According to r²SCAN, Ge<sub>6</sub>S<sub>2</sub>SeTe<sub>3</sub> in #12 (remark: doubtful: the gap is so narrow that the bands may be inverted) has a hole mass (harmonic mean over directions) of 0.027 m_e.